Computed values

hexagonal La<sub>2</sub>O<sub>3</sub> [P-3m1, trigonal], Y–vacancy defect pair (Y<sub>La</sub>–V<sub>O</sub>), charge +1, spin 1/2, on the O site with 6 La at a mean 2.73 Å, about Cs symmetry, nucleus: La with 6 O at 2.30 to 2.70 Å, 4.11 Å from the atom with the most spin / DFT-HSE06 (remark: the isotropic part lacks core polarization) / lanthanum-139 principal hyperfine constant closest to zero: 102 MHz / middle eigenvalue of the ¹³⁹La hyperfine interaction tensor (ordered by absolute value): 102 MHz / largest-magnitude principal value of the ¹³⁹La hyperfine tensor: 165 MHz
Ta adatom on a free-standing 1H-MoS<sub>2</sub> monolayer with a single top-side S vacancy, biaxially stretched by 6%, adsorbed from below / r2SCAN+rVV10 (remark: this method missed its lab check) / z − z<sub>mid</sub>, with z<sub>mid</sub> the mid-plane of the sheet: -1.24 Å
TaB2 [P6/mmm], Li on Ta's site / PBEsol on r2SCAN geometries (remark: not checked against measurements) / Li impurity formation energy, referenced to bulk Li and bulk Ta: -0.32 eV
Ir [Fm-3m], Os on Ir's site / PBEsol on r2SCAN geometries (remark: not checked against measurements) / heat of solution of Os from bulk osmium: -0.03 eV
organosilicate glass (SiCOH) with one methyl group to three Si (modelled as Si30C10O55H30), reaction Si-CH3 + H2S → Si-SH + CH4 of one molecule with one Si-CH3 bond, at one 1.84 Å bond picked as typical, with the attacked Si bonded to 3 O and 1 C, and the leaving C to 3 H and 1 Si at angles of 107°, 113° and 114° to the bond / r2SCAN+rVV10 (remark: not checked against measurements; the glass is a bond-switching model) / encounter complex energy relative to the infinitely separated molecule and glass: -0.42 eV
elementary step N<sub>2</sub>H<sub>4</sub>* → NH<sub>2</sub>NH* + H* on (CH<sub>3</sub>)<sub>3</sub>CN-covered Mo(110) with 2.9 preadsorbed (CH<sub>3</sub>)<sub>3</sub>CN per nm², surface cell area 1.75 nm² / RPBE//rev-vdW-DF2 (remark: not checked against measurements) / ΔE of reaction with adsorbates at infinite separation: -1.37 eV
NH<sub>4</sub>⁺-assisted Si–O cleavage by aqueous HF<sub>2</sub>⁻ in the Si(OSiH<sub>3</sub>)(OH)<sub>2</sub>-OH model of SiO<sub>2</sub>, 3 more waters included explicitly, 1 mol dm⁻³ etchant with its components already associated, proceeds associatively / ωB97M-V/C-PCM//B3LYP-D4 (remark: this method missed its lab check) / Gibbs energy ΔG of the post-reactive complex relative to the reactants at infinite separation (25 °C): 8.1 kJ/mol
amorphous In<sub>2</sub>O<sub>3</sub>, metal with a share of the trapped electrons at interstitial H (charge -1; with two electrons trapped on metals) / HSE06 ΔSCF on r2SCAN geometries (remark: not checked against measurements; a learned potential made the glass; without the cell's charged background, about 0.2 eV higher per unit of positive charge; most sites may ionize in a larger cell; some sites aren't minima in HSE06; most sites include a lasting rearrangement of the glass; most sites are probably less stable than at charge +1) / mean shift in In 3d core-electron binding energy (ΔCEBE) across 63 sites where the atom is indium, measured from that element's average in the defect-free film: -0.34 eV / lowest shift in In 3d core-electron binding energy (ΔCEBE) among 63 indium sites, measured from the indium mean in the defect-free film: -0.93 eV / In 3d core-level binding energy shift relative to the In average in the defect-free film (maximum over 63 sites where the atom is In): 0.18 eV / avg. ΔBE(In 3d) (10 sites bonded to 3 O, vs. mean In BE of the defect-free film): -0.21 eV / avg. ΔBE(In 3d) (41 sites bonded to 4 O, vs. mean In BE of the defect-free film): -0.35 eV / avg. ΔBE(In 3d) (12 sites bonded to 5 O, vs. mean In BE of the defect-free film): -0.41 eV
hydroxyl-terminated α-Al<sub>2</sub>O<sub>3</sub>(0001) (15.3 μ-OH/nm²), band of the bend of OH bonded to two Al (the 3rd highest in wavenumber of 3 such; 2 modes per cell) at the reacting site after the step Ru(dmbd)(CO)3 → Ru(dmbd)(CO)2* + CO (dmbd = 2,3-dimethylbutadiene), cell area 1.4 nm² / DFT-PBEsol (remark: such values missed their lab check in r2SCAN+rVV10; the product may have lower forms; less sure, as it couples to atoms that were held) / ω<sub>harm</sub> (intensity-weighted mean): 745 cm⁻¹
dissociation of adsorbed SiCl<sub>2</sub>CH<sub>3</sub> to adsorbed CH<sub>3</sub> and SiCl<sub>2</sub> on Sc/Si-terminated ScSi(010) (c < a < b setting) / rev-vdW-DF2 (remark: this method missed its lab check; only an estimate, as no saddle converged) / activation energy from the adsorbed reactant: 0.62 eV
metathesis reaction Ga(C<sub>2</sub>H<sub>5</sub>)<sub>3</sub> + GeH<sub>4</sub> → GaH(C<sub>2</sub>H<sub>5</sub>)<sub>2</sub> + GeH<sub>3</sub>CH<sub>2</sub>CH<sub>3</sub> in the gas phase / transition-state theory with Eckart tunneling on PBE0-D3(BJ)//ωB97X-D3(BJ) (remark: not checked against measurements) / log10 rate constant (cm3 molecule-1 s-1, 100 °C, high-P limit): -31.0 / log10 rate constant (cm3 molecule-1 s-1, 200 °C, high-P limit): -27.4 / log10 rate constant (cm3 molecule-1 s-1, 300 °C, high-P limit): -25.0 / log10 rate constant (cm3 molecule-1 s-1, 400 °C, high-P limit): -23.3
β-Ga<sub>2</sub>O<sub>3</sub> [C2/m, monoclinic], Ge–Zn defect pair (Ge<sub>Ga</sub>–Zn<sub>Ga</sub>), charge +1, spin 1/2, on the Ga site with 4 O at a mean 1.84 Å and the Ga site with 4 O at a mean 1.84 Å, about C1 symmetry, nucleus: Ga with 4 O at 1.82 to 1.87 Å, 3.23 Å from the atom with the most spin / r2SCAN on HSE06 geometries (remark: the isotropic part lacks core polarization; in a test radical the isotropic part was over 25% off the all-electron value) / A<sub>iso</sub>(⁶⁹Ga): -31.4 MHz / anisotropic part (A∥ − a<sub>iso</sub>)/2 of the ⁶⁹Ga hyperfine interaction: 0.72 MHz
the reaction HCOOH* → COOH* + H* on Ru(10-15) precovered with 1.2 dmbd per nm², 1.69 nm² cell, dmbd: 2,3-dimethylbutadiene / harmonic transition-state theory on RPBE//rev-vdW-DF2 (remark: any barrier to entering the layer is left out) / common logarithm of the reaction probability per surface collision from the gas phase at 300 °C, layer blocking not included: -3.0
the first intermediate in the aqueous cleavage of the Si-Ge bond of SiF3-Ge(SiH3)3 (a cluster model of SiGe) by OH⁻, 3 further explicit waters, etchant at 1 mol/L, associative path; at this point: adduct / B3LYP-D4/C-PCM / silicon–germanium separation along the bond to the leaving group: 2.402 Å / internuclear separation R(Si–O) of the new bond: 1.670 Å / angle between the newly formed bond and the leaving-group bond: 123 degrees
otherwise H-terminated Si(001)-(2×1), reaction C3H7* → H* + C3H6(g) (β-hydride elimination; the group's β H atom goes to the Si atom that bore the alkyl) at the two atoms of one dimer (Si-C3H7 and Si-H), 2.36 nm² supercell / r2SCAN+rVV10 / zero-point correction to the reaction barrier: -0.18 eV / zero-point energy correction to ΔE, products separated: -0.18 eV
NbSi<sub>2</sub> (niobium silicide) [P6<sub>2</sub>22, hexagonal], interstitial Os atom / optB86b-vdW on r2SCAN geometries (remark: not checked against measurements) / heat of solution of Os from bulk osmium: 3.04 eV
amorphous SiO2 with 4.1 OH per nm², band of the Si-O stretch of OH bonded to Si (mixed with the motion of the slab's own bonds; 4 modes per cell) at the reacting site before the step O-H* + SiMe3(OMe) → O-SiMe2(OMe)* + CH4, 1.5 nm² cell / rev-vdW-DF2 (remark: such values missed their lab check in r2SCAN+rVV10; one small patch, and a learned potential made the glass) / ω<sub>harm</sub> (intensity-weighted mean): 945 cm⁻¹
m-phase ZrO<sub>2</sub> (P21/c) containing strontium at 3.12% and niobium at 6.25% of all cations, stress-free, Zr<sub>29</sub>Nb<sub>2</sub>SrO<sub>64</sub> SQS supercell, one configuration / DFT-PBEsol / mean static k value at fixed strain: 21.9 / minimum principal value of the static relative permittivity tensor at fixed strain: 17.4 / intermediate principal static dielectric constant at constant strain: 23.0 / largest eigenvalue of the static dielectric tensor at fixed strain: 25.1
Nb<sub>4</sub>N<sub>3</sub> (niobium nitride) [I4/mmm, tetragonal], Ag substituting for Nb, most stable of the symmetry-inequivalent sites / PBEsol on r2SCAN geometries (remark: not checked against measurements) / Ag impurity formation energy, referenced to bulk Ag and bulk Nb: 3.64 eV
the aqueous cleavage of the Si-N bond of Si(CH3)3-NHSiH3 (a cluster model of SiCN) by F⁻ with NH4⁺, 3 further explicit waters, etchant at 1 mol/L, its parts already together, associative path / ωB97M-V/C-PCM//B3LYP-D4 (remark: this method missed its lab check; ωB97M-V's Si-N barriers are far below those from measured etch rates) / overall free-energy barrier ΔG‡ (25 °C, largest climb from the reactants or any earlier minimum): 85.1 kJ/mol / lg(k/s⁻¹) per bond from Eyring theory at 25 °C and c(preassociated etchant) = 1 mol/L: -2.1
amorphous Ga-Zn oxide (Ga:Zn = 1:1), Zn atom (bonded to 4 O at 1.89 to 2.22 Å), defect-free, quenched sample 7 / r2SCAN with semicore states (remark: such values missed their lab check; a learned potential made the glass) / zinc-67 quadrupolar coupling C_Q: 48.7 MHz
B3-type AlN with cation-site occupancies of 25% Mg and 25% Ge, stress-free, Al<sub>24</sub>Mg<sub>12</sub>Ge<sub>12</sub>N<sub>48</sub> SQS supercell, one configuration / DFT (LDA) (remark: not checked against measurements) / ΔE vs. wurtzite (B4): 38.2 meV per formula unit
amorphous multicomponent oxide with In, Ga and Zn cations in a mole ratio of 3:2:1, O atom (bonded to 3 In and 1 Ga; 3.39 Å from the defect) at an O vacancy holding one H (charge -1; as H on metal; the missing O was bonded to 2 In and 2 Ga; nearest metals Ga at 1.6 Å, In at 2.1 Å, Ga at 2.2 Å, In at 2.8 Å and Zn at 3.4 Å) / LAK on r2SCAN geometries (remark: such values missed their lab check; a learned potential made the glass; it may ionize in a larger cell; metals trap two of the electrons, and in HSE06 such forms are almost never as stable as charge +1) / oxygen-17 quadrupolar coupling C_Q: 2.02 MHz
AlN(10-10) passivated with one NH<sub>2</sub> group on every outermost Al and one H atom on every outermost N, band of the N-H stretch of hydrogen-bonded NH bonded to three Al (one mode per cell) at the reacting site before the step N-H* + N-Hf(NH2)3* → (N)2Hf(NH2)2* + NH3 (earlier: HfCl4 binds at N-H and loses Cl as HCl, then NH3 replaces the grafted group's Cl with NH2, releasing HCl (three times)), cell area 0.9 nm² / rev-vdW-DF2 / average length of the bonds undergoing the stretching vibration: 1.047 Å